Simulation summary

OH-covered bixbyite Y2O3(111), bridging OH site density 3.1 per nm², reaction O-H* + Si2Cl6 → O-Si(SiCl3)Cl2* + HCl (first ligand exchange; SiCl3 = trichlorosilyl), 1.94 nm² slab cell by RPBE//r2SCAN+rVV10 (remark: not checked against measurements) → energy of adsorption before reaction, with negative values for bound states -0.75 eV, reaction energy at the most stable site found, from separated reactants to separated products -0.22 eV
pristine α-Al2O3(0001), surface Al atom (bonded to H and 3 O; 0.5 Å above the adsorbate-free surface's top heavy atom) beside the adsorbed product of the step SiH3* → SiH2* + H* (earlier: SiH3(NiPr2) dissociates at its bond to NiPr2), adsorption density 0.73 nm⁻² by r2SCAN on r2SCAN+rVV10 geometries (remark: the product may have lower forms) → net Bader charge of the aluminum atom in the ground state 2.42 e, Bader charge of Al with the core hole (hole charge included) 2.75 e
carbon-doped cubic BN (space group F-43m), 1.56% B-site substitution, 1.3×10²¹ cm⁻³, regular array of uncharged dopant atoms, r2SCAN-optimized cell of the undoped host, site point group 3m, spin-orbit effects omitted by HSE06 on r2SCAN geometries (remark: not checked against measurements) → mean energy of the minority-spin C p level in the conduction band (above the valence band edge) 6.08 eV, bottom of the minority-spin C p level in the conduction band (above the valence band edge) 6.05 eV, top of the minority-spin C p level in the conduction band (above the valence band edge) 6.18 eV, filling of the minority-spin C p level in the conduction band 0.0 %, share on C of the minority-spin C p level in the conduction band 36 %
SiO2/4H-SiC structure (polar faces) after nitridation, O vacancy with added 2 H (charge 0; 1.3 Å into the amorphous SiO2 from the interface at the Si face (0001) of 4H-SiC; nearest its centre are Si at 1.4 Å, H at 1.6 Å and O at 1.7 Å) in a stack by PBEsol on HSE06 geometries (remark: atoms' shifts narrowly missed their lab check; one small model of the interface) → initial-state C 1s XPS shift produced by the defect at a single atomic site 3.1 Å from its center 0.10 eV, initial-state C 1s XPS shift produced by the defect at a single atomic site 3.2 Å from its center 0.06 eV, initial-state Si 2p XPS shift produced by the defect at a single atomic site 3.4 Å from its center -0.08 eV, initial-state N 1s XPS shift produced by the defect at a single atomic site 3.4 Å from its center 0.07 eV, initial-state O 1s XPS shift produced by the defect at a single atomic site 3.7 Å from its center 0.09 eV, initial-state C 1s XPS shift produced by the defect at a single atomic site 4.2 Å from its center -0.08 eV
Sb_2 on Ru(0001) with 1 ML of H in fcc hollows, lowest-energy non-flat-lying structure by r2SCAN+rVV10 → shortest Sb-Sb bond length in the cluster 2.63 angstrom, minimum distance to surface Ru atoms 2.64 angstrom, Bader net charge on the supported cluster (positive = electron-deficient) 0.26 e, Hirshfeld-partitioned net spin moment on the supported cluster 1.1 μ_B, energy to detach the cluster from the support with its shape held frozen (positive if bound) 1.50 eV
wurtzite Al0.67Sc0.33N(0001) film sandwiched between two Pt(111) electrodes under short-circuit boundary conditions, thickness 8 cation planes, zigzag-ordered alloy, fcc Pt electrode strained to the film, abrupt single-domain model, top-interface electrode layer adjacent to the film made entirely of W, polarization oriented toward the top interface by r2SCAN+rVV10 (remark: not checked against measurements) → average out-of-plane polar cation–anion displacement in the bulk 0.50 angstrom
ordered ZnSe0.25S0.75 (P-43m, cubic), selenium-site carbon, alloy with ordered site occupancies by DFT-r2SCAN → Bader charge of the C atom in charge state +4 -0.55 e, Bader charge of the C atom in charge state +3 -0.53 e, Bader charge of the C atom in charge state +2 -0.79 e, Bader charge of the C atom in charge state 0 -1.02 e, Bader charge of the C atom in charge state -1 -1.22 e, Bader charge of the C atom in charge state -2 -1.39 e
a free-standing (110) film of 6 cation layers cut from rutile (P42/mnm) TiO2, 2×1 cell, bare, doped with 1 Al for Ti and 1 F for O per 38 Å² cell, dopants in the second cation layer by LDA on r2SCAN+rVV10 geometries (remark: not checked against measurements) → solution energy (taking up corundum and HF and giving off rutile TiO2 and H2O) -0.585 eV per Al, doping-induced shift of the dopant-side vacuum level relative to the far-side vacuum level -0.05 eV
α-cristobalite SiO2(101) with 4.9 single silanols per nm², surface O atom (bonded to H and Si, and to Hf of the adsorbate; donating an H bond to O; 0.1 Å above the adsorbate-free surface's top heavy atom) beside the adsorbed product of the step O-Hf(NEtMe)3* + O → O-HfO(NEtMe)2* + NEtMe (earlier: Hf(NEtMe)4 binds at O-H and loses NEtMe as HNEtMe), coverage 0.61 per nm² by HSE06 ΔSCF on r2SCAN+rVV10 geometries (remark: its lab check passed, but had no case like this; the product may have lower forms) → E_B(O 1s) (adsorbate-free surface E_vac = 0, calibrated to one experimental line) 538.45 eV, oxygen 1s core-electron binding energy shift (ΔCEBE) from the same level in the substrate 0.50 eV
Si–O bond scission in Si(OH)F2-OSiH3, a molecular model of SiO2, via acidic hydrolysis with H3O⁺ in water, explicit solvation by 6 further H2O, 1 mol dm⁻³ etchant, by an associative mechanism by r2SCAN-D4/SMD//B3LYP-D4 (remark: this method missed its lab check; probably too high, as the hydronium must stay beside the bond) → Gibbs free energy barrier at 25 °C (largest rise from the reactants or any preceding minimum) 50.3 kJ mol⁻¹, log10 of the reaction rate per bond in 1/s from the Eyring equation at 25 °C with 1 M etchant 4.0
5-atom nickel nucleus on the clean TiC(100) surface, lowest-energy non-flat-lying structure by r2SCAN+rVV10 → shortest Ni-Ni bond length in the cluster 2.33 angstrom, minimum distance to surface C atoms 1.83 angstrom, Bader net charge on the supported cluster (positive = electron-deficient) 0.02 e, Hirshfeld-partitioned net spin moment on the supported cluster 2.3 μ_B, energy to detach the cluster from the support with its shape held frozen (positive if bound) 9.16 eV
Al2O3 on Ge(001), Ge atom (bonded to 1 O at 1.86 Å, 1 F at 2.02 Å and 3 Ge at 2.49 to 2.69 Å; bonded to the added F; 0.2 Å into the Ge from the interface) at a Ge dangling bond (backed by three Ge) with added F (charge 0; 0.1 Å into the amorphous Al2O3 from the interface) in a stack by PBEsol ΔSCF on HSE06 geometries (remark: atoms' shifts narrowly missed their lab check; one small model of the interface; includes a wider rearrangement of the stack; a final state kept from drawing electrons into an empty level) → binding-energy shift of the Ge 2p photoemission line from its mean position in the defect-free Ge interior 0.60 eV, Ge 2p binding energy shift due to initial-state effects, relative to the line averaged over the germanium interior before the defect is introduced 0.32 eV, Ge 2p BE shift due to core-hole screening, relative to the mean line inside the Ge in the absence of the defect 0.28 eV
orthorhombic MgZnO2 (Pmc2₁) doped with Mo at 3.12% of the Mg sites, i.e. 6.6×10²⁰ Mo per cm³, ordered alloy, periodic array of neutral dopants, at the undoped r2SCAN lattice, site symmetry 1, no spin-orbit coupling by TASK on r2SCAN geometries (remark: not checked against measurements; another form is close in energy, and other methods may prefer it; dopant states pin the Fermi level, so the carrier count is an estimate) → computed centre of the lowest majority-spin Mo d defect level in the gap relative to the valence-band edge 2.17 eV, computed bottom of the lowest majority-spin Mo d level in the gap (above the valence band edge) 2.17 eV, computed top of the lowest majority-spin Mo d level in the gap above the valence band edge 2.18 eV, occupancy of the lowest-lying majority-spin Mo d gap state 100 %, share on Mo of the lowest majority-spin Mo d level in the gap 78 %
bare monoclinic HfO2(-111), one impact of a neutral 25 eV Xe atom, incident along the normal, aimed at a point 0.1 Å from the highest Hf atom, on a line that passes 1.69 Å from O at the top and 0.10 Å from Hf 0.9 Å below the top, slab at 0 K, depths below the host's highest atom, negative above it by r2SCAN molecular dynamics (remark: the total energy wasn't well conserved; one trajectory, not a mean) → ΔE_pot(t = 73.1 fs) 7.11 eV, ΔE_pot(t = 107.8 fs) 11.71 eV, ΔE_pot(t = 140.1 fs) 15.56 eV, ΔE_pot(t = 171.7 fs) 16.00 eV, ΔE_pot(t = 213.7 fs) 14.07 eV, ΔE_pot(t = 465.7 fs) 8.41 eV
•N≡Ga3 dangling bond with an added F, near the interface of HfO2 on GaN(0001), 1.2 Å deep in GaN, interface 2, N-face (000-1) GaN/HfO2 by DFT-HSE06 (remark: one site in one model; the passivant doesn't stay bonded at the defect; the defect moves or rebonds away from this site) → total spin magnetic moment (q = -1) 1 μ_B, length of the shortest bond formed by the F atom, with Hf, charge state -1 2.071 angstrom, intrinsic atomic orbital (IAO) partial charge of F in charge state -1 -0.46 e, peak single-atom spin from Hirshfeld population analysis, on N, in the -1 charge state 0.74 μ_B
HfO2 with an interfacial layer of SiO2 on Si0.75Ge0.25(001) strained to match silicon, O atom (bonded to 2 Si at 1.67 Å with an angle of 158°; 1.3 Å from the defect's centre; 0.4 Å into the Si0.75Ge0.25 from the Si0.75Ge0.25/SiO2 interface at the channel's upper face) at a Si vacancy (charge -1; spin moment 1 μB; 1.7 Å into the Si0.75Ge0.25 from the Si0.75Ge0.25/SiO2 interface at the channel's upper face) in a stack by HSE06 ΔSCF (remark: atoms' shifts narrowly missed their lab check; one small model of the interface; the alloy is an ordered stand-in; the mean of any spin-split line; atoms move off their sites) → defect-induced shift in the O 1s binding energy of the same atom -0.43 eV
the reaction CH3CH2CH2CH2* → CH3CH2CH2CH* + H* on Al/Cu-terminated η2-CuAl(001) (axes b < c < a) by RPBE//rev-vdW-DF2 (remark: not checked against measurements) → ΔE_rxn (species adsorbed separately) 0.64 eV
P on Sc sites at the coincidence-matched interface of N-terminated wurtzite AlN(000-1) with Al3Sc(111), substitution at the most open Sc site, coverage one solute per 1.16 nm², 4 and 13 surface cells matched, relative rotation 13.9°, AlN strained 3.2% and 3.2% by DFT-r2SCAN (remark: not checked against measurements; an idealized interface, with no sites tried inside the AlN) → segregation energy E_seg (zero: solute substituting in bulk Al3Sc, negative: bound) -0.95 eV
an adatom of Au on free-standing monolayer MoSi2N4 by rev-vdW-DF2 (remark: such values missed their lab check) → (+1/0) donor level above the valence band -0.11 eV, (+1/0) donor level below the conduction band 1.88 eV, absolute (+1/0) transition level (vacuum level = 0) -5.69 eV, (0/−1) acceptor level above the valence band 0.86 eV, (0/−1) acceptor level below the conduction band 0.91 eV, absolute (0/-1) transition level (vacuum level = 0) -4.72 eV
non-crystalline In–Ga–Zn oxide with [In]:[Ga]:[Zn] = 1:4:1, In atom (neighbours O at 2.03, 2.12, 2.12, 2.25 and 2.31 Å; nearest metal Ga at 2.99 Å; 2.46 Å from the defect) at an O vacancy (charge +2; the missing O was bonded to 3 In and 1 Ga; nearest metals In at 2.4 Å, In at 2.5 Å, In at 2.5 Å, Ga at 2.5 Å and Ga at 3.2 Å) by r2SCAN ΔSCF (remark: not checked against measurements; a learned potential made the glass; includes a lasting rearrangement of the glass; without the cell's charged background, about 0.2 eV higher per unit of positive charge) → In 3d chemical shift in binding energy, referenced to the average of all In sites in the defect-free film 0.18 eV
Re6 cluster adsorbed on monolayer MoS2, prior to any reaction with the substrate by HSE06+D3(BJ)//r2SCAN+rVV10 (remark: the same calculation in r2SCAN+rVV10 missed its lab check; the program warned about an electronic state) → energy of the heaped or upright form relative to the flat-lying form -2.37 eV
N on Si's site near the interface of pseudomorphic Si0.75Ge0.25 on Si(001), 0.3 Å into the Si0.75Ge0.25 from interface 1, at a site bonded to 1 Ge + 3 Si by DFT-HSE06 (remark: one site in one model) → total spin magnetic moment (q = 0) 1 μ_B, length of the shortest bond formed by the N atom, with Si, charge state 0 1.832 angstrom, intrinsic atomic orbital (IAO) partial charge of N in charge state 0 -0.95 e, peak single-atom spin from Hirshfeld population analysis, on Ge, in the 0 charge state 0.46 μ_B
polar Pca2₁ phase of ZrO2 with 6.25 cat.% Ca and 12.5 cat.% Ta, σ = 0, single SQS configuration, Zr26Ta4Ca2O64 by HSE06 on r2SCAN+rVV10 geometries (remark: not checked against measurements) → computed electronic band gap (counting any defect levels) 5.17 eV
non-crystalline In–Ga–Zn oxide with [In]:[Ga]:[Zn] = 2:1:2, O atom (bonded to 2 In and 2 Ga; 3.93 Å from the defect) at interstitial H (charge -1; as a hydroxyl; nearest metals Zn at 2.4 Å, Zn at 2.5 Å, In at 2.7 Å, In at 2.9 Å and In at 3.0 Å) by HSE06 on r2SCAN geometries (remark: such values missed their lab check; a learned potential made the glass; it may ionize in a larger cell; metals trap two of the electrons, and in HSE06 such forms are almost never as stable as charge +1; includes a lasting rearrangement of the glass) → nuclear quadrupole coupling constant C_Q of ¹⁷O -3.78 MHz